Crystal	Space group	Functional	Volume expansion upon Li insertion [%]	Average Li intercalation voltage [V]	Mean binding energy of lithium atoms occupying interstitial voids [eV atom⁻¹]	Number of Li atoms inserted per formula unit	Energy of the Li-filled structure relative to competing phases [meV/atom]
monoclinic copper nickel oxide (CuNi4O8)	C2/m	r2SCAN+U	1.5	4.28	4.28	1	33